First-principles data

crystal; system; theory; remark; zero-point-corrected log10 of the reverse reaction rate in s⁻¹ at 125 °C; zero-point-corrected log10 of the reverse reaction rate in s⁻¹ at 400 °C
a-Al2O3/a-SiO2 interface with a nearby oxygen vacancy; 5.2 Å into the amorphous Al2O3 from interface 1, total charge +2, reaction: H in the O vacancy + H on a nearby anion → the vacancy + H2; HISS + transition-state theory with a kT/h prefactor; "one path at one site in one model; the vacancy has moved by the end; an end point may not be fully relaxed; may include a change elsewhere in the stack; not checked against measurements"; -4.9; 2.6
a regular O atom near the interface of Si4O5N2 on Si(001); 0.2 Å into the Si from interface 1, total charge +1, reaction: H in a bond of the channel → H on the interface's O; HSE06 + transition-state theory with a kT/h prefactor; "one path at one site in one model; an end point may not be fully relaxed; more than one step, with one saddle converged; not checked against measurements"; 0.2; 5.7
As3≡Ga• dangling bond near the Al2O3/In0.5Ga0.5As(110) interface; 1.2 Å into the In0.5Ga0.5As from interface 1, the upper (110) face of In0.5Ga0.5As against Al2O3, total charge +1, reaction: Ga-H + H in a bond of the channel → bare Ga + H2; r2SCAN + transition-state theory with a kT/h prefactor; "one path at one site in one model; the bonds that change differ from those named; not checked against measurements"; -1.8; 4.4
Si dangling bond back-bonded to two Si and one O near the Al2O3/Si(001) interface; 0.6 Å into the Si from interface 1, the upper (001) face of Si against Al2O3, total charge 0, reaction: among the atoms of Si-H + HCl, a step that breaks Si-H and O-H and forms Si-Cl, Al-O and H-H; HSE06 + transition-state theory with a kT/h prefactor; "one path at one site in one model; a more direct path may be much lower; the products have a lower arrangement; not checked against measurements"; 5.1; 8.5
threefold-coordinated Si atom with one dangling bond and three O neighbours, near the interface between SiO2 and Si0.5Ge0.5(001) strained to the Si lattice; 3.6 Å into the amorphous SiO2 from interface 2, total charge 0, reaction: Si-F + H2O → Si-OH + HF; r2SCAN+rVV10 + transition-state theory with a kT/h prefactor; "one path at one site in one model; the products have a lower arrangement; not checked against measurements"; 6.2; 9.2
a Si dangling bond (backed by two O and one Si) near the interface of SiO2 on Si0.75Ge0.25(110) strained to Si; 1.4 Å into the amorphous SiO2 from interface 1, total charge 0, reaction: Si-F + H2O → Si-OH + HF; r2SCAN + transition-state theory with a kT/h prefactor; "one path at one site in one model; an end point may not be fully relaxed; more than one step, with one saddle converged; not checked against measurements"; 1.8; 6.6
regular Zr–O bond near the interface of orthorhombic-phase Hf0.5Zr0.5O2(100) on amorphous SiO2; 0.6 Å into the orthorhombic Hf0.5Zr0.5O2 from interface 1, total charge 0, reaction: Zr-O + H2O → Zr-OH + H-O; RPBE + transition-state theory with a kT/h prefactor; "one path at one site in one model; a route with other bond changes is lower; not checked against measurements"; 7.1; 9.7
O vacancy near the interface of SiO2 with the polar basal-plane faces of 4H-SiC, model 4; 5.1 Å into the amorphous SiO2 from interface 1, the Si face, (0001), of 4H-SiC against SiO2, total charge 0, reaction: Si-Si + a free H atom → Si• + H-Si, or a bridge of H; HISS + transition-state theory with a kT/h prefactor; "one path at one site in one model; not checked against measurements"; -16.5; -4.2